First-principles data

r2SCAN meta-GGA run on La₂Rh₄BiSb₃ (space group P4̄m2) finished: ħω_p = 3.48 eV, root-mean-square Fermi velocity = 4.35 ×10⁵ m/s, ρλ = 18.9 ×10⁻¹⁶ Ω m², min. plasma freq. = 2.45 eV, ħω_p (max) = 3.90 eV, resistivity–mean free path product along the best axis = 15.5 ×10⁻¹⁶ Ω m²
r2SCAN meta-GGA run on Y6Zn5Sn (space group Cmmm) finished: ħω_p = 2.66 eV, root-mean-square Fermi velocity = 2.73 ×10⁵ m/s, ρλ = 21.9 ×10⁻¹⁶ Ω m², min. plasma freq. = 2.16 eV, ħω_p (max) = 3.01 eV, resistivity–mean free path product along the best axis = 17.5 ×10⁻¹⁶ Ω m²